First-principles data

Crystal & Space group & Case & Method & Remark & Result & measured \\
\hline
beta-H$_{2}$CoO$_{2}$ & - & - & rev-vdW-DF2 & - & mean atomic volume 8 Å³/atom & - \\
InNi$_{4}$BaO$_{7}$ & F-43m & parallel (FM) spin order & AM05 & - & magnetization M 0.7 μB per atom & - \\
In$_{2}$La$_{2}$ZnMg & Cmme & - & HSE06 & - & near-Fermi-level density of states (DOS, window half-width ≈ 0.4 eV) 0.752 states/eV per atom & - \\
CuSn$_{6}$Te$_{2}$ & P-62m & - & PET-MAD-S 1.6 (machine-learned potential) & without LO-TO splitting & maximum zone-center phonon frequency (no LO-TO splitting) 165 cm⁻¹ & - \\
BiGaPt$_{2}$Zr$_{2}$ & I-42d & ε$_{biax}$ = +1% in the (110) plane & PET-OMAD-S (machine-learned potential) & - & total energy per atom referenced to zero strain 2.998 meV per atom; mean biaxial stress (tension positive) 2.228 GPa & - \\
Au$_{2}$MgCaSi$_{2}$ & P-3m1 & - & PET-OMat-S (machine-learned potential) & without LO-TO splitting & maximum zone-center phonon frequency (no LO-TO splitting) 279 cm⁻¹ & - \\
NO$_{2}$ (nitrogen dioxide) & P-1 & under 6 GPa & AK13 & doubtful & directionally averaged hole effective mass (harmonic mean) 1.743 m0 & - \\
FeCoZn & P3m1 & - & SOGGA11 & - & magnetization M 1.0 μB per atom & - \\
RbCuScF6 & P312 & on the lattice of RbCuAlF6 & r²SCAN & - & magnetization M 0.1 μB per atom & - \\
chalcopyrite MgSiP2 & I-42d & +1% uniaxial strain along [100] & PBEsol+D3 & - & directionally averaged hole effective mass (harmonic mean) 0.339 m0 & - \\
36H-silicon carbide & - & ε$_{biax}$ = -0.5% in the (0001) plane & HSE06 & - & computed smallest direct gap 3.942 eV & unstrained SiC (3C, F-43m): smallest direct gap = 6.0 eV (298 K) \\
BaLi$_{2}$SiSe$_{4}$ & I-42m & - & LDA & - & computed smallest direct gap 1.830 eV & band gap = 2.47 eV (tetragonal) \\
double perovskite Ba2FeMoO6 & Fm-3m & - & LAK & doubtful: it includes the strain energy of another functional's geometry & formation energy per atom -2.7 eV/atom & - \\
TiCaBr$_{6}$ & R-3 & - & LC-ωPBE & - & lowest photon energy hν with α ≥ 10 μm⁻¹ 7.389 eV; reflectance (589 nm) 8.941 %; refractive index n (λ = 589 nm) 1.853; Im(ñ) at 589 nm 0.000; refractive index n (λ = 193 nm) 2.226; Im(ñ) at 193 nm 0.000 & - \\
CrVNb$_{3}$N$_{5}$ & R3m & - & PET-OMat-S (machine-learned potential) & - & mean atomic volume 10 Å³/atom & - \\
AlPt$_{8}$ & I4/mmm & - & PBEsol & - & formation energy per atom -0.3 eV/atom & - \\